Calculated properties

Experiment gives Ga2Te3 (F-43m) a formation enthalpy of -193 kJ/mol (298 K, calorimetry). r2SCAN gives gallium(III) telluride (space group Cc, No. 9) a heat of formation of -0.4 eV/atom.
r2SCAN+rVV10 gives the Ca₃CuAg₂ (101) surface (space group Pnma, No. 62) a γ_surf of 0.7 J/m².
r2SCAN predicts that Ca₃Pt₄ZnAl₆ (space group Immm, No. 71) has a magnetization M of 0.0 Bohr magnetons per atom.
r2SCAN predicts that the Fe₃Ir₂ (311̄) surface (space group C2/m, No. 12) has a work function φ of 4.9 eV.